rev-vdW-DF2 predicts that c-CH<sub>2</sub>CH<sub>2</sub>CH<sub>2</sub>CH<sub>2</sub>CH/Ir(111) has a minimum bond length from adsorbed-species carbon to surface iridium of 2.16 Å and a longest C–C bond in the adsorbed species of 1.54 Å.